| crystal | space group | system | theory | remark | result |
|---|---|---|---|---|---|
| dmbd adsorbed on Ru(10-11) | - | dmbd: 2,3-dimethylbutadiene | rev-vdW-DF2 | this method missed its lab check on binding energies | harmonic Gibbs free energy of adsorption at 10 Pa and 200 °C -1.38 eV; harmonic Gibbs free energy of adsorption at 10 Pa and 300 °C -1.09 eV; harmonic Gibbs free energy of adsorption at 10 Pa and 400 °C -0.80 eV |
| wurtzite ZnO | P63mc | Pd_{i} defect | r2SCAN | - | r_min(Pd–O), charge state q = +3 2.02 angstrom; r_min(Pd–O), charge state q = +1 1.99 angstrom; r_min(Pd–O), charge state q = 0 2.02 angstrom |
| amorphous HfO2 on amorphous InGaZnO4 | - | interstitial H (charge +1; 0.4 Å into the amorphous HfO2 from the interface; nearest its centre are H at 0.0 Å, O at 1.0 Å and O at 2.2 Å) in a stack | PBEsol on HSE06 geometries | atoms' shifts narrowly missed their lab check; one small model of the interface; includes a wider rearrangement of the stack | change in initial-state O 1s binding energy caused by the defect at one atom 2.7 Å from its centre 0.00 eV; initial-state Ga 2p core-electron binding energy shift (ΔCEBE) induced by the defect on one atom lying 3.0 Å from its centre, the lower in value of 2 classes at that radius 0.07 eV; initial-state Ga 2p BE shift due to the defect for the atom with the higher of 2 distinct values 3.0 Å from its center 0.32 eV; change in initial-state O 1s binding energy caused by the defect at one atom 3.1 Å from its centre -0.14 eV; change in initial-state O 1s binding energy caused by the defect at one atom 3.3 Å from its centre 0.58 eV; defect-induced Hf 4f core-level binding energy shift (initial-state approximation, mean of 2 atoms at 3.3 Å from the defect centre) 0.07 eV |
| gaseous Si(NHMe)⁺ | - | singlet, cation of: (methylamido)silicon | ωB97X-D3(BJ) | - | Si Hirshfeld charge 0.78 e; Hirshfeld charge on the methylamido ligand 0.22 e |